Calculated properties

[BEEF-vdW] TiCoGe in Pnma, No. 62, (100) face, 6.1 Å thin film: electronic DOS in a window of about ±0.2 eV centered on the Fermi energy = 0.688 states/eV per atom
[r2SCAN+D3(BJ)] Zr2TiVS8 in P-3m1, No. 164, chlorine-for-sulfur substitution (site 1 of 4), on 1 of 24 sublattice sites (remark: doubtful: the cells may differ in a second way, such as a distortion that only some of them made, so their differences needn't come from the stated change): maximum spin magnetic moment on a single atom = 1.290 μ_B
[r2SCAN+SOC] ZrRhPdAu in Pmmm, No. 47, neutral gold-on-palladium antisite, supercell size: 32 atoms, reference: pure elements (remark: doubtful: it includes the strain energy of another functional's geometry): formation enthalpy = 1.14 eV
[GFN1-xTB (tight binding)] W2TiMoS8 in Pmm2 (remark: doubtful: it relaxed to a cell whose proportions differ from the given one's by over 8%): volume = 17.1 Å³ per atom
[hybrid DFT (HSE06)] CoPd5 in R32, No. 155: electronic DOS in a window of about ±0.4 eV centered on the Fermi energy = 0.627 states/eV per atom, spin polarization ratio near the Fermi energy = -49.63 %, maximum spin magnetic moment on a single atom = 2.597 μ_B
[DFT (r2SCAN)] BaCaPdO3 in C2/c: ΔE_f = -2.22 eV atom⁻¹
[DFT (r2SCAN)] β-Y2Si2O7 in C2/m, V substituting for Si, 1 in 6: total spin moment per cell = 1 μ_B, maximum spin magnetic moment on a single atom = 0.776 μ_B
[rVV10] MgYPdAg in F-43m, No. 216, (110) face, 21.6 Å thin film: work function Φ = 3.61 eV
[DFT (r2SCAN)] Sc2PtSn in P4/mmm, No. 123, (110) face, 6.9 Å thin film: mean nearest-neighbour distance = 2.854 Å, height difference between the highest and lowest nuclei in the film = 4.880 Å, closest atom–atom distance = 2.646 Å
[HSE12s] ordered K2Mg0.5Cd0.5Sn in P-6m2, No. 187, (11-20) face, 13.0 Å thin film: IP = 3.05 eV
[DFT (LDA)] HgZn2Te3 in Imm2, No. 44: volume = 29.3 Å³ per atom
[DFT (LDA)] CaMgF4 in C2/c, No. 15, (001) face, 7.8 Å thin film: conduction band minimum below the vacuum level = 1.97 eV
[hybrid DFT (HSE06)] ordered Zr0.5Ti0.5TaSi4 in C2, No. 5: electronic DOS in a window of about ±0.4 eV centered on the Fermi energy = 0.338 states/eV per atom
[hybrid DFT (HSE06)] PbAt2 in P63mc, No. 186, two-dimensional (2D) nanosheet, number of layers: 1: calculated bandgap = 2.66 eV
[r2SCAN+SOC] La2Cu2P3 in P-1, No. 2, neutral lanthanum vacancy (10-fold site), supercell size: 28 atoms, reference: pure elements (remark: doubtful: it includes the strain energy of another functional's geometry): formation enthalpy = 5.29 eV
[r2SCANh] Ba2MgB2S6 in C2/m, No. 12, neutral boron vacancy, periodic cell with 33 atoms: calculated max. energy gap near E_F = 1.828 eV, calculated occupied-unoccupied gap = 0.933 eV, total spin moment per cell = 1 μ_B, maximum spin magnetic moment on a single atom = 0.216 μ_B